[ωB97X-D3(BJ)] the transition state of the gas-phase ligand exchange Cu(acac)2 + SiH2I2 → Cu(acac)I + SiH2IOC(CH3)(CHC(CH3)(O)), doublet path; acac: acetylacetonate: Si-O distance (forming bond) = 2.61 Å, Si-O Mayer bond order (forming bond) = 0.10
[DD-r2SCAN] monoclinic HfO2, tungsten–silicon defect pair (WHf–SiHf), M_tot = 2 μ_B at q = -2, M_tot = 1 μ_B at q = -3, metastable state at q = -2 (remark: the pair isn't bound at some charges; the host also self-traps holes; such values missed their lab check): emission width at 0 K (hole capture at charge -3) = 0.51 eV
[DFT (PBEsol)] Mn2/Ti(0001), lowest-energy geometry found, no chemical reaction with the support (remark: the same calculation in r2SCAN+rVV10 missed its lab check; includes a change of the slab's own moment; the program warned about an electronic state; the slab's magnetism may be an artefact; its magnetic state differs between methods): binding energy per atom against isolated adatoms (positive if bound) = 0.11 eV, energy to detach one atom as an isolated adatom = 0.22 eV, binding energy per atom against free atoms (positive if bound) = 3.80 eV
[HSE06 hybrid DFT] diamond cubic Si (space group Fd-3m), Pt on Si's site next to interstitial Li, charge 0, spin 1/2, about C1 symmetry, nucleus: Si with 4 Si at 2.35 to 2.36 Å, 5.96 Å from the atom with the most spin, mean of 2 alike (remark: the ground state is unsure; the isotropic part lacks core polarization): principal ²⁹Si hyperfine value (smallest in size) = -21.0 MHz, principal ²⁹Si hyperfine value (middle in size) = -21.6 MHz, principal ²⁹Si hyperfine value (largest in size) = -33.3 MHz
[r2SCAN-D4//ωB97X-D3(BJ)] gas-phase dissociative electron attachment e⁻ + GeH3(hmds) → GeH2(hmds) + H⁻, hmds: bis(trimethylsilyl)amido (remark: not checked against measurements): thermochemical threshold energy at 0 K = 2.64 eV
[r2SCAN meta-GGA] amorphous In-Ga-Zn oxide (In:Ga:Zn = 2:1:1), O atom (neighbours Ga at 1.91 Å (which has 5 O), Ga at 2.02 Å (4 O), In at 2.12 Å (6 O), In at 2.43 Å (7 O); 2.51 Å from the defect) at an O vacancy with one H 2.1 Å away (charge -1; as H on metal; the missing O was bonded to 2 Ga and 1 Zn; the metals nearest to the vacant site are Ga at 1.6 Å, Zn at 1.9 Å, Ga at 1.9 Å, Ga at 2.7 Å and Zn at 3.4 Å) (remark: not checked against measurements; a learned potential made the glass; it may ionize in a larger cell; metals trap two of the electrons, and in HSE06 such forms are almost never as stable as charge +1; without the cell's charged background, about 0.2 eV higher per unit of positive charge; with the core hole its sign may differ): initial-state O 1s binding-energy shift (relative to its element's mean in the defect-free film) = 0.17 eV, initial-state O 1s binding-energy shift (relative to the same atom without the defect) = 0.44 eV
[HSE06 hybrid DFT] hafnon (HfSiO4), vacancy–titanium defect pair (VSi–TiHf), charge -3, spin 1/2, about Cs symmetry, nucleus: Hf with 8 O at 2.05 to 2.27 Å, 2.05 Å from the atom with the most spin: net spin on the atom (in its Voronoi cell) = -0.005 electrons, net p spin on the atom (in its PAW sphere) = 0.001 electrons, net d spin on the atom (in its PAW sphere) = -0.005 electrons
[HSE06 on r2SCAN geometries] GaN (space group P63mc), Cu on Ga's site at the perfect basal screw dislocation, Burgers vector 1/3⟨11-20⟩, line along ⟨11-20⟩, core structure: shuffle set, in the middle of a six-membered ring, one defect per 12.7 Å of line (remark: not checked against measurements): most stable charge state (at the core, Fermi level at mid-gap) = -1 e, most stable charge state (in the bulk, Fermi level at mid-gap) = -1 e, transition level above the bulk valence band (0/-1, at the core) = 0.99 eV, transition level above the bulk valence band (+1/0, in the bulk) = 0.30 eV, transition level above the bulk valence band (0/-1, in the bulk) = 1.01 eV, transition level above the bulk valence band (-1/-2, in the bulk) = 2.91 eV